Simulation summary

| Crystal | Space group | System | Method | Remark | Result |
|---|---|---|---|---|---|
| β-Si3N4(0001) with 6.0 NH2 and 6.0 NH per nm² | - | etch step (*N)2(*NH)Si(NH2) + FNO(g) → (*N)2(*NH)SiF + NH2(NO)(g) (FNO replacing NH2), 1.50 nm² cell | RPBE//r2SCAN+rVV10 | not checked against measurements | adsorption energy of the unreacted molecule (negative = exothermic) -0.03 eV; reaction energy ΔE = E(separated products) − E(separated reactants) -1.55 eV; reaction energy from the separated reactants to the adsorbed products, before desorption -1.55 eV; desorption energy of the gaseous reaction product 0.00 eV |
| a-In–Ga–Zn–O with cation ratio In:Ga:Zn = 4:2:3 | - | Ga atom (bonded to 5 O; 3.73 Å from the defect) at an O vacancy (charge +2; the missing O was bonded to 2 In and 2 Zn; nearest metals In at 2.2 Å, Zn at 2.3 Å, Zn at 2.4 Å, In at 2.5 Å and In at 3.4 Å) | LAK on r2SCAN geometries | such values missed their lab check; a learned potential made the glass | ⁷¹Ga C_Q -12.7 MHz |
| gas-phase ligand exchange WH2Cp2 + AlCl3 → WHCp2Cl + AlHCl2 | - | - | ωB97X-D3(BJ) | - | d(W–Cl) of the new bond in the first product 2.45 angstrom; MBO of the newly formed W–Cl bond in product 1 0.83; Hirshfeld charge of W in the first product 0.27 e; new Al–H bond length in the second product 1.56 angstrom; Mayer bond order of the new Al-H bond in the second product 0.96; q_Hirshfeld(Al) in product 2 0.54 e |
| molybdenum (Mo) | Im-3m, #229 | Pd(Mo) | r2SCAN + defect scattering theory | - | residual resistivity increase per at.% of defects, dilute limit 6.81 μΩ cm per at.% |
| the gas-phase reaction cyclo[CH(CH2CH3)CH2CH2CH2CH2] → cyclo[CH2CH2CH2CH2CH] + C2H5 | - | - | PBE0-D3(BJ) | - | ΔHr(T = 298 K) 335.9 kJ mol⁻¹; reaction entropy at 298 K and 1 bar 193 J/(mol K) |
| amorphous Al3O3N | - | one H2 molecule, at one cell's bottleneck, in a ring of 4 Al, 1 N and 3 O atoms, centred 0.94 Å from the nearest atom of the undisturbed glass, closest contact H to O 1.60 Å | r2SCAN+rVV10 | not checked against measurements; a learned potential made the glass; bonds of the glass change; for the intact gas, which may also react with the glass | ETS − E_gas for permeation (TS: highest point of the easiest path through the glass, gas: free-gas reference state) 2.41 eV; Ea for diffusion (highest transition state on the easiest route through the glass vs. the most stable site) 2.06 eV; ZPE-corrected minus uncorrected permeation barrier 0.22 eV |
| aqueous conversion of [Sn(H3SiO4)(H2O)4]⁺ (roughly square pyramidal, singlet, ligand bound by 1 O, protonated at O ×3) to [Sn(H3SiO4)(H2O)3]⁺ (seesaw, singlet, ligand bound by 1 O, protonated at O ×3) | - | balanced by liquid water; ligand, in any protonation state: silicate | PBE0-D3(BJ)/SMD//B3LYP-D4 with no outer waters | not checked against measurements | standard Gibbs energy change (ΔG°, 25 °C) -10.5 kJ mol⁻¹ |
| the Σ3 (112)[1-10] symmetric tilt grain boundary in diamond-cubic Ge | - | - | DFT-r2SCAN | not checked against measurements | interfacial energy of the grain boundary 0.376 J/m²; interfacial excess volume per unit area 0.42 angstrom |